Within r2SCAN, rhombohedral Ca2Zn3Se2Te3 (R3m) is found to have an E_form of -1.0 eV atom⁻¹.
Within rSCAN, monoclinic Ni2Cu3Al (Pm) ((001) in-plane biaxial strain of +2.4%) is found to have a magnetic moment of 0.1 μ_B/atom.
In3Ga2P5 (R3m) (-0.75% uniaxial strain along [11-20]) was studied in GFN1-xTB (tight binding), where its volume equals 25 Å³ per atom.
Within HSE06@PBE, InBN2 (P-4m2) is found to have a calculated energy gap of 1.8 eV.
MgZnSc4N4F4 (F-43m) was studied in PBEsol (remark: doubtful: it includes the strain energy of another functional's geometry), where its E_form equals -2.2 eV atom⁻¹.
rhombohedral MoSeTe (R3m) was studied in GW (G₀W₀@PBE), where its calculated energy gap equals 0.8 eV.
orthorhombic ordered W0.5Mo0.5CoAl2 (Pmm2) was studied in PBE (remark: not the ground state), where its electronic density of states near the Fermi level (within about 0.2 eV) equals 0.797 states/eV per atom, its degree of spin polarisation around E_F equals 6.34 % and its maximum atom-resolved spin moment equals 0.991 Bohr magnetons.
hexagonal RbMnBr3 (P6_3/mmc) (spin-polarized, FM) was studied in PBE, where its E_form equals -1.3 eV atom⁻¹.